{"formula": "Si6Sn5Ge", "sg": "P31m, trigonal", "xc": "PET-OMat-S (machine-learned potential)", "ΔHf [eV/atom]": 0.1}